DFT results

(-111)-oriented monoclinic HfO2 after surface hydroxylation (2.3 × 10¹⁴ terminal and 2.3 × 10¹⁴ bridging OH groups/cm²), surface Hf atom (bonded to 6 O, and to N of the adsorbate; 1.5 Å below the adsorbate-free surface's top heavy atom) beside the adsorbed product of the step O-H* + O-Zr(NMe2)3* → (O)2Zr(NMe2)2* + HNMe2 (earlier: Zr(NMe2)4 binds at O-H and loses NMe2 as HNMe2), 0.76 nm⁻² coverage by r²SCAN ΔSCF on r²SCAN+rVV10 geometries (remark: its lab check passed, but had no case like this; the product may have lower forms; less sure for a transition metal in a compound) -> E_B(Hf 4f7/2) − E_B(substrate Hf 4f7/2) -0.08 eV, initial-state Hf 4f7/2 chemical shift referenced to the substrate signal -0.07 eV, screening component of the substrate-referenced hafnium 4f7/2 binding-energy shift -0.01 eV